Simulation summary

DFT-PBEsol run on V10Mo (C2/m), (100) surface, 5.3 Å film finished: work function Φ = 3.74 eV
DFT-PBEsol run on La5Ir2Sn (Fmmm), Pb dopant on a Sn site, 1/4 substitution finished: density of states within about 0.4 eV of the Fermi energy = 0.945 states/eV per atom
DFT-PBEsol run on Sc2IrPt (110) (P4/mmm), 9.1 Å thin film finished: computed bandgap energy = 0.00 eV
DFT-r2SCAN run on Cs2PdTe2 (Immm) finished: lattice parameter a = 4.095 Å, lattice parameter b = 8.433 Å, lattice parameter c = 11.31 Å, ρ_calc = 5.336 g/cc, mean nearest-neighbour distance = 3.145 Å, shortest nearest-neighbor distance = 2.678 Å
DFT-PBEsol run on Cr4Co3IrC2 (Cm) finished: formation enthalpy = 0.00 eV atom⁻¹
r2SCAN+SOC run on RhPtPdSn (Pmmm), neutral Sn antisite on the Rh site, 32 atoms per supercell, pure elements as reference (remark: doubtful: it includes the strain energy of another functional's geometry) finished: energy of formation = 0.16 eV
PBEsol+DMFT run on Mn2Fe3 (C2/m) finished: highest long-lived on-site d-electron moment in the paramagnetic (PM) phase = 0.759 Bohr magnetons, largest equal-time local magnetic moment of any d shell = 2.115 Bohr magnetons, quasiparticle mass renormalization = 1.929
DFT-HSE06 run on Sc6CuTe2 (P-62m), neutral Te-site vacancy, 27 atoms per supercell, pure elements as reference (remark: doubtful: it includes the strain energy of another functional's geometry) finished: energy of formation = 4.47 eV
DFT-r2SCAN run on BaIrIn2 (R3m), Ge dopant on an In site (site 2 of 2), 1/16 substitution finished: density of states within about 0.4 eV of the Fermi energy = 0.511 states/eV per atom
BEEF-vdW run on SrIn2N2 (11-20) (P63/mmc), 7.0 Å thin film finished: ionization potential = 3.51 eV
optB88-vdW run on Sc4Ru3Si (110) (P4/mmm), 9.1 Å thin film finished: work function Φ = 4.40 eV
DFT-PBEsol run on LaTiNi2Ge2 (P-3m1), (11-20) surface, 8.2 Å film finished: work function Φ = 3.95 eV